Calculated properties

At the DFT (LDA) level, an α-In2Se3-type monolayer of In2Se3 (in a form that is polar, but stacked as AbBaC, on the polar form's lattice) (remark: not checked against measurements) shows an energy relative to the polar form of 10.82 meV per 5-atom cell. According to DFT-r2SCAN, a single layer of In2S3 adopting an α-In2Se3-type lattice (at +2% biaxial strain, in a form with sixfold metals and the middle anion centred (AbCaB), on the polar form's lattice) (remark: not checked against measurements) has an energy relative to the polar form of 164.70 meV per 5-atom cell. According to DFT-r2SCAN, a single layer of Ga2Se3 adopting an α-In2Se3-type lattice (at +1% biaxial strain, in a form with sixfold metals and the middle anion centred (AbCaB), on the polar form's lattice) (remark: not checked against measurements) has an energy relative to the polar form of 564.26 meV per 5-atom cell. According to DFT (LDA), a single layer of Ga2S3 adopting an α-In2Se3-type lattice (at -4% biaxial strain, in a form that is polar, but stacked as AbBaC, on the polar form's lattice) (remark: not checked against measurements) has an energy relative to the polar form of 17.17 meV per 5-atom cell.